DFT results

We ran WC on zinc-blende gallium bismuthide (+1.6% [001] uniaxial strain, lateral dimensions fixed) (remark: doubtful: the k-mesh, or the interpolation on it, may be too coarse) and found that its density of states within about 0.2 eV of the Fermi level is 0.124 states/eV per atom.

We ran DFT (r2SCAN) on CaCu2O4 (I41/a, #88) (under biaxial strain of -1.5% in the (001) plane) and found that its volume is 11 Å³/atom.